Calculated properties

rhombohedral Zn2Cd2NaP3 in R-3m, No. 166 by r2SCAN meta-GGA => ab-plane effective electron mass 0.42 mₑ, electron effective mass along c 0.22 mₑ
Li3In2 in R-3m by r2SCAN meta-GGA => DOS(EF) 0.20 per eV per atom
tetragonal Rh4CrMo3 in I4/mmm, No. 139 by r2SCAN meta-GGA => average volume per atom 14.2 A^3/atom
Ca8PtZn2 in C2/m by r2SCAN meta-GGA => maximum ρλ over the transport axes 25.0 ×10⁻¹⁶ Ω m²